Computed values

According to r²SCAN, SmPdGa (Pnma) has a plasma energy ħω_p of 3.41 eV, an rms Fermi velocity ⟨v_F²⟩^(1/2) of 3.98 ×10⁵ m/s, a product of resistivity and mean free path of 18.2 ×10⁻¹⁶ Ω m², a minimum plasma energy ħω_p of 2.79 eV, a maximum plasma frequency of 3.80 eV and a product of bulk resistivity and mean free path (ρ0λ) along the optimal axis of 14.9 ×10⁻¹⁶ Ω m². According to r²SCAN, ScAg₄ (I4/m) has a plasma energy ħω_p of 4.34 eV, an rms Fermi velocity ⟨v_F²⟩^(1/2) of 5.90 ×10⁵ m/s, a product of resistivity and mean free path of 16.5 ×10⁻¹⁶ Ω m², a minimum plasma energy ħω_p of 4.33 eV, a maximum plasma frequency of 4.36 eV and a product of bulk resistivity and mean free path (ρ0λ) along the optimal axis of 15.7 ×10⁻¹⁶ Ω m².